Simulation summary

[DFT (r2SCAN)] NiSi (MnP-type), (110) twin boundary, Cl on Si site, on a Si site at a distance of 3.3 Å from the grain boundary plane, 1 solute atom per 0.68 nm² of boundary (remark: not checked against measurements): ΔE_seg from a substitutional site in bulk NiSi (negative = attractive) = 0.16 eV